Computed values

Crystal & Space group & Case & Functional & Remark & Result \\
\hline
monoclinic TmTaO$_{4}$ & P2/c, No. 13 & (010) slab, terminated by 2 O over Tm, from the bulk band edges & r²SCAN & 4f levels left out & CBM depth below vacuum 3.46 eV \\
rhombohedral Ba$_{2}$IrCu & R3m, No. 160 & - & r²SCAN+rVV10 & - & Fermi-level DOS including spin-orbit effects 0.41 per eV per atom \\
wurtzite AlN & P6$_{3}$mc, No. 186 & yttrium dopant on an aluminum site paired with a nitrogen monovacancy & PBE0 & at or just beyond a band edge in HSE06 & (2−/3−) triple acceptor level above the valence band 6.18 eV; (2−/3−) triple acceptor level below the conduction band 0.14 eV \\
orthorhombic ordered Mg$_{0.5}$Cd$_{0.5}$Te & Pmn2$_{1}$, No. 31 & lithium dopant on a magnesium site, optimal growth conditions for forming the defect & r²SCAN+rVV10 with HSE06 band edges & further charges may be stable & defect formation energy at the valence band maximum (q = +1) 1.10 eV; defect formation energy at the valence band maximum (q = 0) 1.00 eV; defect formation energy at the valence band maximum (q = -1) 1.31 eV \\
monoclinic CoGa$_{2}$F$_{9}$ & C2/m, No. 12 & (110) slab, terminated by a half layer of F over CoF, from the bulk band edges & r²SCAN+U & - & CBM depth below vacuum 7.65 eV \\
CaCo2Si2 & I4/mmm & (001) surface, ending in Ca over Si & r²SCAN & - & WF 2.78 eV \\
orthorhombic HgBeS$_{2}$ & Pna2$_{1}$, No. 33 & interstitial mercury, optimal growth conditions for forming the defect & r²SCAN with HSE06 band edges & - & defect formation energy at the valence band maximum (q = +2) -0.41 eV \\
trigonal GdHBrCl & P$\bar{3}$m1, No. 164 & - & r²SCAN+rVV10 & - & net magnetic moment μ 0.00 μ_B/atom \\
orthorhombic NbRhSi & Pnma, No. 62 & (001) slab, terminated by Rh over Si & r²SCAN & - & surface energy per unit area 2.77 J m-2 \\
monoclinic ordered Ba$_{0.5}$Sr$_{0.5}$As$_{3}$ & Cm, No. 8 & (110) slab, terminated by As over 2 As, As and Sr and, on the other side, terminated by Ba over As & r²SCAN+rVV10 & - & average surface energy 0.75 J m-2; mean direction-averaged surface stress (tensile positive) 0.8 N/m \\
zinc-blende InAs & F-43m & Ge on In's site & r²SCAN+rVV10 with HSE06 band edges & - & (1+/0) donor level above the valence band 0.42 eV; (1+/0) donor level below the conduction band 0.00 eV \\
tetragonal Sc$_{3}$RuGa$_{2}$ & P4/mmm, No. 123 & (100) slab, terminated by RuGa$_{2}$ over 3 Sc & r²SCAN & - & WF 4.24 eV \\
ZnAl2Se4 & I-4 & Mg on Al's site, site 2b at 0 0 0.5, in the growth that favours it most & r²SCAN with HSE06 band edges & further charges may be stable & defect formation energy at mid-gap 0.25 eV \\
RbZr2(PO4)3 & R-3c & C on O's site, site 36f at 0.05 0.21 0.2 & DD-RSH-CAM & further charges may be stable & (1−/2−) double acceptor level above the valence band 6.78 eV; (1−/2−) double acceptor level below the conduction band 2.17 eV \\
melilite-type Ba$_{2}$ZnGe$_{2}$O$_{7}$ & - & fluorine dopant on an oxygen site, Wyckoff site 8f, x = 0.08, y = 0.18, z = 0.81, optimal growth conditions for forming this defect & r²SCAN with HSE06 band edges & - & defect formation energy at the valence band maximum (q = +1) -2.02 eV; defect formation energy at the valence band maximum (q = 0) 1.76 eV; defect formation energy at the valence band maximum (q = -1) 4.86 eV \\
MgCdTeSe & R3m & N on Te's site, in the growth that favours it most & r²SCAN+rVV10 with HSE06 band edges & - & defect formation energy at mid-gap 2.06 eV \\
ScMg5In2 & Amm2 & (011) surface, ending in MgIn over ScMg and, on the other side, ending in MgIn over 2 Mg & r²SCAN & - & average surface energy 0.79 J m-2; mean direction-averaged surface stress (tensile positive) 0.6 N/m \\
CsCl-type ScIr & - & (110) slab, terminated by ScIr over ScIr & r²SCAN & - & mean in-plane tensile surface stress 3.0 N/m \\
Zn3Te2Se & Cc & N on Te's site, site 4a at 0.39 0.25 0.64, in the growth that favours it most & r²SCAN+rVV10 with HSE06 band edges & - & defect formation energy at mid-gap 1.60 eV \\
CaMgGeO4 & Pnma & neutral O vacancy, site 4c at 0.42 0.25 0.27, O-rich & r²SCAN & - & defect formation enthalpy ΔH$_{f}$ 4.10 eV \\
hexagonal ScCuSi & P$\bar{6}$2m, No. 189 & neutral scandium monovacancy, Sc-rich & r²SCAN & - & defect formation enthalpy ΔH$_{f}$ 3.64 eV \\
HfSiO4 & - & Ar migration by the interstitial mechanism, zircon-type, charge 0 & RPA+ on r²SCAN's orbitals & In this method r2SCAN's two structures are level within 0.03 eV, so they probably aren't its own minimum and saddle, and its own barrier may be higher; this method missed its lab check & activation energy for migration along [0 0 1] 0.01 eV \\
rhombohedral Pu$_{2}$TeI$_{2}$ & R$\bar{3}$m, No. 166 & - & r²SCAN+rVV10 & - & volume 36.4 Å³/atom \\
trigonal SrZnNiF$_{6}$ & P$\bar{3}$1c, No. 163 & (10$\bar{1}$1) slab, terminated by F over F and Ni, from the bulk band edges & HSE & - & CBM depth below vacuum 1.81 eV \\